Simulation summary

formula; symmetry; theory; result
Mn(OH)F2; No. 44; r²SCAN+U+rVV10; net magnetization 0.00 μB/atom
europium cadmium antimonide EuCd2Sb2; No. 164; DFT-r2SCAN; "shear modulus G 21.6 GPa; Young's modulus 56 GPa"
hafnium iron silicide HfFe4Si2; No. 58; DFT-r2SCAN; "shear modulus G 82.5 GPa; Young's modulus 212 GPa"
lithium beryllium germanide Li2BeGe; No. 216; DFT-HSE06; theoretical Eg^dir 1.68 eV